{"formula": "NH₂ adsorbed on hydroxylated bixbyite Y₂O₃(111) with 3.1 × 10¹⁴ bridging OH per cm²", "case": "coverage 0.52 per nm², intact", "xc": "HSE06-D3//r2SCAN+rVV10", "remark": "not checked against measurements", "E_slab+ads − E_slab − E_ads,free [eV]": -0.73}